First-principles data

Calculations on Cd2TeO (space group #115) with HSE06 yield a calculated bandgap of 0.00 eV.

Calculations on Ag5ScF8 (space group #12) with M06-SX yield a calculated bandgap of 2.91 eV.

With HSE06, we obtain for Ti2VC2 (space group #166) a calculated bandgap of 0.00 eV.

With PBEsol+DMFT, we obtain for CoAu5 (space group #65) (remark: not the ground state) a calculated bandgap of 0.00 eV.